Calculated properties

low-density amorphous InGaZnO4 (5.53 g/cm³) containing one interstitial O2 molecule, at a site beside a void where it rests at charge 0 as a triplet O2 molecule, with O bonded to no metal, and O bonded to no metal by HSE06 (relaxed in HSE06) (remark: a learned potential made the glass; not checked against measurements, and a related check on crystals missed; one site in one model; includes a lasting rearrangement of the glass) → trap depth Ec − Et (0/2-) 0.76 eV, trap depth Ec − Et (0/1-) 1.12 eV, trap depth Ec − Et (1-/2-) 0.39 eV